r2SCAN gives CaMg5Ta2O2N6 (space group P4bm) a crystallographic density D_x of 6.24 g/cc, a formation energy ΔE_cp relative to the most competing phases of 135 meV/atom and a cohesive energy of the solid of 5.44 eV atom⁻¹.
r2SCAN+U gives K2CoO3 (space group Cmcm) a crystallographic density D_x of 2.85 g/cc and a formation energy ΔE_cp relative to the most competing phases of 31 meV/atom.
r2SCAN+U predicts that Cu5O6 (space group P2/m) has a crystallographic density D_x of 4.00 g/cc and a formation energy ΔE_cp relative to the most competing phases of 192 meV/atom.
r2SCAN gives Be7SiN6 (space group Pmm2) a crystallographic density D_x of 2.92 g/cc, a formation energy ΔE_cp relative to the most competing phases of 51 meV/atom and a cohesive energy of the solid of 5.50 eV atom⁻¹.
In experiments on MnTi2O4 (spinel, Fd-3m), the density is 4.48 g/cm³ (X-ray density). r2SCAN predicts that MnTi2O4 (space group Pnnm) has a crystallographic density D_x of 4.56 g/cc, a formation energy ΔE_cp relative to the most competing phases of 32 meV/atom and a cohesive energy of the solid of 6.25 eV atom⁻¹.
r2SCAN+rVV10 gives RbInP (space group C2/m) a crystallographic density D_x of 4.50 g/cc, a formation energy ΔE_cp relative to the most competing phases of -102 meV/atom and a cohesive energy of the solid of 2.88 eV atom⁻¹.
r2SCAN predicts that Cu10Mn3S8 (space group Cc) has a crystallographic density D_x of 5.06 g/cc, a formation energy ΔE_cp relative to the most competing phases of 30 meV/atom and a cohesive energy of the solid of 3.89 eV atom⁻¹.
PBEsol gives Hf3Zr2C2 (space group P3m1) a crystallographic density D_x of 10.45 g/cc, a formation energy ΔE_cp relative to the most competing phases of 42 meV/atom and a Fermi-level density of states of 0.46 per eV per atom.
PBEsol predicts that Ga2Al2Hf3Sn2O16 (space group C2/m) has a crystallographic density D_x of 6.87 g/cc and a formation energy ΔE_cp relative to the most competing phases of 57 meV/atom.
r2SCAN+rVV10 predicts that Na2TlBi3 (space group P-3m1) has a crystallographic density D_x of 7.31 g/cc, a formation energy ΔE_cp relative to the most competing phases of 109 meV/atom, a cohesive energy of the solid of 2.20 eV atom⁻¹ and a Fermi-level density of states of 0.166 per eV per atom.
r2SCAN+rVV10 predicts that (SF3)(BF4) (space group I222) has a crystallographic density D_x of 1.67 g/cc, a formation energy ΔE_cp relative to the most competing phases of 25 meV/atom and a cohesive energy of the solid of 4.06 eV atom⁻¹.
r2SCAN gives Sc12C5S7 (space group P-31m) a crystallographic density D_x of 3.62 g/cc, a formation energy ΔE_cp relative to the most competing phases of 3 meV/atom, a cohesive energy of the solid of 6.12 eV atom⁻¹ and a Fermi-level density of states of 0.23 per eV per atom.